DFT results

[r2SCAN+rVV10] dried amorphous SiO₂ with strained, exposed Si sites and 1.4 free OH/nm², band of the bend of OH bonded to Si (mixed with the Si-O stretch of OH bonded to Si; one mode per cell) at the reacting site before the step O-H* + HfCl4 → O-HfCl3* + HCl, 1.5 nm² surface cell (remark: one small patch, and a learned potential made the glass): share of the named motion in the band = 62 %